Computed values

* BaCaNi2Si2 (P4mm, No. 99): OFR2 DOS within ~0.4 eV of E_F 0.704 states/eV per atom
* Co2RuSi2 (I4/mmm): r2SCAN meta-GGA calculated E_g 0.00 eV
* antiperovskite Mn4N (Pm-3m, No. 221), at 3 GPa: HSE06 hybrid DFT magnetic moment per atom 3.07 μB per atom [experiment: Mn4N (Pm-3m) at ambient pressure: saturation moment per atom = 0.2 μB (0 K)]
* Ni2MoWGe4Si4 (C222, No. 21): vdW-DF DOS within ~0.4 eV of E_F 0.689 states/eV per atom
* NaCaSeCl (R3m): MS2 mean atomic volume 25.4 Å3/atom
* RuRhGaGe (F-43m, No. 216): MS2 ΔE_f -0.52 eV atom⁻¹
* Zn2Cd2STe3 (C2, No. 5): HSE06 hybrid DFT mean atomic volume 29.4 Å3/atom
* KAgAlGaS4 (I-4, No. 82): DD-RSH-CAM calculated E_g 3.10 eV